Computed values

At the PBEsol+D3(BJ) level, Cu2CdSnO4 (space group P-3m1, trigonal) shows a magnetic moment of 0.00 μB per atom. According to LDA, Fe3GaO6 (space group R3, rhombohedral) has a magnetic moment of 0.50 μB per atom. At the WC level, NiZnTi2O6 (space group R3, rhombohedral) (-2% [1-100] uniaxial strain) shows a magnetic moment of 0.20 μB per atom. According to PBE, Sr2RuSnO6 (space group I4/m, tetragonal) (+1.5% [110] uniaxial strain, lateral dimensions fixed) (remark: not the ground state) has a magnetic moment of 0.20 μB per atom. At the PBEsol level, SrCo2As2 (space group I4/mmm, tetragonal) ([001], [110] shear strain component = +2.25%) shows a magnetic moment of 0.18 μB per atom. At the PBE+U level, Mn2V2CrO8 (space group Cmce, orthorhombic) shows a magnetic moment of 0.46 μB per atom. According to PBE, Fe4PtNi5 (space group P2/m, monoclinic) has a magnetic moment of 1.42 μB per atom. According to LDA, Ti2MnCo (space group P4/mmm, tetragonal) has a magnetic moment of 0.00 μB per atom.